DFT results

| compound | system | functional | remark | result |
|---|---|---|---|---|
| w-Al0.67Sc0.33N with 2.08% P on the anion sublattice | stress-free, Al32Sc16PN47 SQS supercell, one configuration, monodomain | DFT (PBEsol) | not checked against measurements | piezoelectric stress constant e33 2.61 C/m²; piezoelectric stress constant e31 -0.73 C/m²; piezoelectric stress constant e15 -0.24 C/m²; e31,f piezoelectric coefficient of a substrate-clamped film -2.47 C/m² |
| wurtzite AlN with Mg on 16.7% of the cation sites and Hf on 16.7% of the cation sites | (0001) film at +2% biaxial strain, one quasi-random Al32Mg8Hf8N48 cell, single domain | DFT-LDA | not checked against measurements | piezoelectric stress constant e33 3.43 C/m²; piezoelectric stress constant e31 -0.72 C/m²; piezoelectric stress constant e15 -0.18 C/m²; e31,f piezoelectric coefficient of a substrate-clamped film -3.47 C/m² |
| polar o-Hf0.5Zr0.5O2 with 3.12% of the cations replaced by Ba and 1.56% of the O sites left vacant as compensation | (111) film with εxx = εyy = +3% in the film plane, one quasirandom Zr16Hf15BaO63 supercell, monodomain, index 1 for the long axis, index 3 for the polarization direction relative to fluorite | r²SCAN+rVV10 | not checked against measurements; functionals disagree widely | piezoelectric stress constant e33 -1.86 C/m² |
| wz-AlN:Ca,Zr with 16.7% Ca and 16.7% Zr as percentages of all cation sites | (0001) film, biaxial strain ε = +1%, one Al32Ca8Zr8N48 quasirandom cell, no domain walls | r²SCAN+rVV10 | not checked against measurements | piezoelectric stress constant e33 2.01 C/m²; piezoelectric stress constant e31 -0.65 C/m²; piezoelectric stress constant e15 -0.26 C/m²; e31,f piezoelectric coefficient of a substrate-clamped film -1.77 C/m² |
| wz-AlN:Ca,Zr with 8.33% Ca and 8.33% Zr as percentages of all cation sites | (0001) film, biaxial strain ε = +3%, one Al40Ca4Zr4N48 quasirandom cell, no domain walls | DFT-LDA | not checked against measurements | piezoelectric stress constant e33 2.83 C/m²; piezoelectric stress constant e31 -0.59 C/m²; piezoelectric stress constant e15 -0.19 C/m²; e31,f piezoelectric coefficient of a substrate-clamped film -2.25 C/m² |
| wurtzite Al0.75Sc0.25N with 12.5% Gd on the cation sublattice | stress-free, Al30Sc12Gd6N48 SQS supercell, one configuration, monodomain | r2SCAN meta-GGA | not checked against measurements | piezoelectric stress constant e33 2.37 C/m²; piezoelectric stress constant e31 -0.71 C/m²; piezoelectric stress constant e15 -0.29 C/m²; e31,f piezoelectric coefficient of a substrate-clamped film -2.09 C/m² |
| polar orthorhombic (Pca21) ZrO2 with Ca on 3.12% of the cation sites and Mo on 3.12% of the cation sites | stress-free, one quasi-random Zr30CaMoO64 cell, single domain, axis 1 the long one and 3 along the polarization as counted from fluorite | DFT (PBEsol) | not checked against measurements | piezoelectric stress constant e33 -1.71 C/m²; piezoelectric stress constant e31 -2.16 C/m²; piezoelectric stress constant e32 -1.98 C/m²; piezoelectric stress constant e15 -0.31 C/m²; piezoelectric stress constant e24 0.82 C/m² |
| wz-AlN:Be,Sn with 4.17% Be and 4.17% Sn as percentages of all cation sites | stress-free, Al44Be2Sn2N48 SQS supercell, one configuration, monodomain | HSE06 hybrid DFT | not checked against measurements | piezoelectric stress constant e33 1.52 C/m²; piezoelectric stress constant e31 -0.59 C/m²; piezoelectric stress constant e15 -0.31 C/m²; e31,f piezoelectric coefficient of a substrate-clamped film -1.03 C/m² |
| wurtzite Al0.67Sc0.33N with Lu on 2.08% of the cation sites | stress-free, one quasi-random Al31Sc16LuN48 cell, single domain | r²SCAN+rVV10 | not checked against measurements | piezoelectric stress constant e33 2.56 C/m²; piezoelectric stress constant e31 -0.74 C/m²; piezoelectric stress constant e15 -0.24 C/m²; e31,f piezoelectric coefficient of a substrate-clamped film -2.44 C/m² |
| wurtzite AlN with In on 8.33% of the cation sites | (0001) film at +2% biaxial strain, one quasi-random Al44In4N48 cell, single domain | r²SCAN+rVV10 | not checked against measurements | piezoelectric stress constant e33 1.82 C/m²; piezoelectric stress constant e31 -0.48 C/m²; piezoelectric stress constant e15 -0.21 C/m²; e31,f piezoelectric coefficient of a substrate-clamped film -1.08 C/m² |
| wurtzite GaN with La on 25% of the cation sites | stress-free, one quasi-random Ga36La12N48 cell, single domain | DFT-LDA | not checked against measurements | piezoelectric stress constant e33 1.18 C/m²; piezoelectric stress constant e31 -0.85 C/m²; piezoelectric stress constant e15 -0.60 C/m²; e31,f piezoelectric coefficient of a substrate-clamped film -1.35 C/m² |
| orthorhombic Pca2_1 Hf0.5Zr0.5O2 with Y and Ce on 6.25% and 3.12% of the cation sites and compensating V_O on 1.56% of the O sites | no applied stress, random alloy modelled by one Zr15Hf14Y2CeO63 SQS, single-domain, axis convention: 1 the longest axis, 3 parallel to P on the fluorite-referenced branch | r²SCAN+rVV10 | not checked against measurements | piezoelectric stress constant e33 -1.39 C/m²; piezoelectric stress constant e31 -1.20 C/m²; piezoelectric stress constant e32 -1.60 C/m²; piezoelectric stress constant e15 -0.13 C/m²; piezoelectric stress constant e24 0.65 C/m² |